{"formula": "ferroelectric o-phase (Pca21) ZrO₂ (001) layer between two grounded Ta (110) contacts", "case": "single-domain ferroelectric 8 cation planes thick, misfit taken up by straining bcc Ta, abrupt interfaces, taking P = 0 for cubic fluorite", "xc": "r2SCAN+rVV10", "remark": "not checked against measurements", "mid-film out-of-plane polarization as a fraction of the bulk value [%]": 107}
{"formula": "ferroelectric o-phase (Pca21) Hf₀.₅Zr₀.₅O₂ (001) layer between two grounded W (110) contacts", "case": "8 cation planes thick, ordered alloy, bcc W strained to fit the film, abrupt single-domain model, polarization counted from cubic fluorite, with 1/6 O removed for each outermost cation at its top interface, polarized toward the top interface", "xc": "r2SCAN+rVV10", "remark": "not checked against measurements", "mid-film out-of-plane polarization as a fraction of the bulk value [%]": 105}
{"formula": "a shorted capacitor of polar (Pca21) HfO2 (001) between O-ended IrO2(100) electrodes", "case": "8 cation planes thick, rutile IrO2 strained to fit the film, abrupt single-domain model, polarization counted from cubic fluorite", "xc": "r2SCAN+rVV10", "remark": "not checked against measurements; the electrode is strained by up to 5.1%; the film became distorted at an interface", "mid-film out-of-plane polarization as a fraction of the bulk value [%]": 64}
{"formula": "a shorted capacitor of polar (Pca21) ZrO2 (111) between Si-ended CoSi2(111) electrodes", "case": "6 cation planes thick, fluorite-type CoSi2 strained to fit the film, abrupt single-domain model, polarization counted from cubic fluorite", "xc": "r2SCAN+rVV10", "remark": "not checked against measurements", "mid-film out-of-plane polarization as a fraction of the bulk value [%]": 106}
{"formula": "Pca21 HfO₂(001) capacitor with VO₂-terminated SrVO₃(001) electrodes under short-circuit boundary conditions", "case": "8 cation planes thick, cubic perovskite SrVO3 strained to fit the film, abrupt single-domain model, polarization counted from cubic fluorite", "xc": "r2SCAN+rVV10", "remark": "not checked against measurements; the electrode is strained by up to 7.2%; an electrode reconstructed", "mid-film out-of-plane polarization as a fraction of the bulk value [%]": 113}
{"formula": "a shorted capacitor of tetragonal (P4mm) PbTiO3 (001) between RuO2-ended SrRuO3(001) electrodes", "case": "17 cation planes thick, ending in PbO, at -2% biaxial strain, cubic perovskite SrRuO3 strained to fit the film, abrupt single-domain model", "xc": "r2SCAN+rVV10", "remark": "not checked against measurements; carriers spilled into the film in r2SCAN+rVV10, so barriers and fields reflect a pinned band edge, not the interface", "mid-film out-of-plane polarization as a fraction of the bulk value [%]": 86}
{"formula": "polar o-phase (Pca21) HfO₂(001) with RuAl(110) top and bottom contacts shorted together", "case": "8 cation monolayers, single-domain state, abrupt contacts to CsCl-type RuAl strained onto the film, P defined relative to centrosymmetric cubic fluorite", "xc": "r2SCAN+rVV10", "remark": "not checked against measurements", "mid-film out-of-plane polarization as a fraction of the bulk value [%]": 109}
{"formula": "shorted Hf₀.₅Zr₀.₅O₂-based FeCAP (Pca21 phase, (001) orientation) with Mo(001) electrodes", "case": "sharp-interface monodomain model, 8 cation planes, ordered alloy supercell, Mo (bcc, Im-3m) strained to the film's in-plane cell, cubic fluorite reference for P", "xc": "r2SCAN+rVV10", "remark": "not checked against measurements; the electrode is strained by up to 5.6%", "mid-film out-of-plane polarization as a fraction of the bulk value [%]": 108}